DFT results

non-crystalline In–Ga–Zn oxide with [In]:[Ga]:[Zn] = 1:1:4, O atom (bonded to 4 Zn; 3.86 Å from the defect) at an O vacancy holding two H (charge 0; as two H on metals; the missing O was bonded to 1 Ga and 2 Zn; nearest metals Zn at 1.8 Å, Zn at 1.9 Å, Ga at 2.4 Å, Zn at 3.3 Å and Ga at 3.3 Å); LAK on r²SCAN geometries (remark: such values missed their lab check; a learned potential made the glass; the sign means little, as η is near 1); quadrupole coupling C_Q of ¹⁷O: 2.13 MHz
amorphous InGaZnO4, O atom (bonded to 1 In, 2 Ga and 1 Zn; 3.23 Å from the defect) at an O vacancy holding one H (charge +1; as H on metal; the missing O was bonded to 1 In, 1 Ga and 2 Zn; nearest metals Ga at 2.0 Å, Zn at 2.2 Å, Zn at 2.4 Å, In at 3.0 Å and Ga at 3.1 Å); LAK on r²SCAN geometries (remark: such values missed their lab check; a learned potential made the glass); quadrupole coupling C_Q of ¹⁷O: -2.44 MHz
non-crystalline In–Ga–Zn oxide with [In]:[Ga]:[Zn] = 3:1:1, O atom (bonded to 3 In and 1 Zn; 2.78 Å from the defect) at interstitial H (charge -1; as H on metal; nearest metals In at 1.9 Å, In at 2.0 Å, In at 2.7 Å, Zn at 2.9 Å and In at 3.2 Å); LAK on r²SCAN geometries (remark: such values missed their lab check; a learned potential made the glass; usually not the lowest form at this charge; includes a lasting rearrangement of the glass); quadrupole coupling C_Q of ¹⁷O: -0.84 MHz
amorphous ternary oxide containing indium and gallium in a mole ratio of 1 to 1, O atom (bonded to 3 Ga; 3.48 Å from the defect) at an O vacancy holding two H (charge +2; as one H on metal and a hydroxyl; the missing O was bonded to 1 In and 2 Ga; nearest metals In at 2.0 Å, Ga at 2.2 Å, Ga at 2.2 Å, Ga at 3.2 Å and In at 3.3 Å); LAK on r²SCAN geometries (remark: such values missed their lab check; a learned potential made the glass; the structure isn't a minimum in HSE06); quadrupole coupling C_Q of ¹⁷O: 5.53 MHz
non-crystalline In–Ga–Zn oxide with [In]:[Ga]:[Zn] = 4:2:3, O atom (bonded to 2 In and 1 Ga; 3.19 Å from the defect) at an O vacancy holding two H (charge 0; as two H on metals; the missing O was bonded to 2 In and 2 Ga; nearest metals Ga at 1.7 Å, Ga at 2.2 Å, In at 2.4 Å, In at 2.4 Å and Zn at 3.6 Å); r²SCAN (remark: such values missed their lab check; a learned potential made the glass); quadrupole coupling C_Q of ¹⁷O: 5.11 MHz; field-gradient asymmetry η: 0.23
amorphous ternary oxide containing indium and zinc in a mole ratio of 1 to 5, O atom (bonded to 2 In and 2 Zn; 2.61 Å from the defect) at an O vacancy (charge 0; the missing O was bonded to 3 In and 2 Zn; nearest metals In at 1.5 Å, Zn at 2.2 Å, Zn at 2.3 Å, In at 2.6 Å and In at 2.6 Å); LAK on r²SCAN geometries (remark: such values missed their lab check; a learned potential made the glass; the sign means little, as η is near 1); quadrupole coupling C_Q of ¹⁷O: -2.64 MHz
non-crystalline In–Ga–Zn oxide with [In]:[Ga]:[Zn] = 2:1:1, O atom (bonded to 1 In, 1 Ga and 2 Zn; 2.96 Å from the defect) at interstitial H (charge -1; as H on metal; nearest metals Zn at 1.7 Å, Zn at 1.7 Å, In at 2.5 Å, Ga at 3.0 Å and Zn at 3.2 Å); r²SCAN (remark: such values missed their lab check; a learned potential made the glass; usually not the lowest form at this charge); quadrupole coupling C_Q of ¹⁷O: 3.33 MHz; field-gradient asymmetry η: 0.82
amorphous Ga-Zn oxide (Ga:Zn = 1:2), O atom (bonded to 2 Ga and 1 Zn; 2.72 Å from the defect) at interstitial H (charge -1; as H on metal; nearest metals Zn at 1.6 Å, Zn at 1.8 Å, Ga at 2.8 Å, Ga at 2.9 Å and Ga at 3.1 Å); LAK on r²SCAN geometries (remark: such values missed their lab check; a learned potential made the glass; usually not the lowest form at this charge); quadrupole coupling C_Q of ¹⁷O: 4.77 MHz
non-crystalline In–Ga–Zn oxide with [In]:[Ga]:[Zn] = 5:1:3, O atom (bonded to 1 Ga and 2 Zn; 3.02 Å from the defect) at an O vacancy holding one H (charge +1; as H on metal; the missing O was bonded to 1 Ga and 2 Zn; nearest metals Ga at 1.9 Å, Zn at 2.0 Å, Zn at 2.3 Å, In at 3.0 Å and Ga at 3.4 Å); LAK on r²SCAN geometries (remark: such values missed their lab check; a learned potential made the glass); quadrupole coupling C_Q of ¹⁷O: 5.12 MHz
non-crystalline In–Ga–Zn oxide with [In]:[Ga]:[Zn] = 5:1:6, O atom (bonded to 4 Zn at 1.93 to 2.10 Å), defect-free, quenched sample 1; r²SCAN (remark: such values missed their lab check; a learned potential made the glass); quadrupole coupling C_Q of ¹⁷O: 1.25 MHz; field-gradient asymmetry η: 0.50
non-crystalline In–Ga–Zn oxide with [In]:[Ga]:[Zn] = 1:1:2, O atom (bonded to 1 Ga and 2 Zn; 3.25 Å from the defect) at an O vacancy (charge 0; the missing O was bonded to 1 Ga and 2 Zn; nearest metals Ga at 1.5 Å, Zn at 1.6 Å, Zn at 2.0 Å, Zn at 3.5 Å and Zn at 3.6 Å); HSE06 on r²SCAN geometries (remark: such values missed their lab check; a learned potential made the glass; the sign means little, as η is near 1); quadrupole coupling C_Q of ¹⁷O: 4.72 MHz
amorphous In-Ga-Zn oxide (In:Ga:Zn = 3:1:2), O atom (bonded to 2 In and 1 Ga at 1.84 to 2.14 Å), defect-free, quenched sample 2; r²SCAN with semicore states (remark: such values missed their lab check; a learned potential made the glass); quadrupole coupling C_Q of ¹⁷O: 5.08 MHz
amorphous In-Zn oxide (In:Zn = 1:1), O atom (bonded to 3 In and 1 Zn; 2.50 Å from the defect) at an O vacancy (charge +2; the missing O was bonded to 3 In; nearest metals In at 1.9 Å, In at 2.1 Å, In at 2.6 Å, Zn at 2.9 Å and Zn at 3.3 Å); HSE06 on r²SCAN geometries (remark: such values missed their lab check; a learned potential made the glass; the sign means little, as η is near 1); quadrupole coupling C_Q of ¹⁷O: -3.18 MHz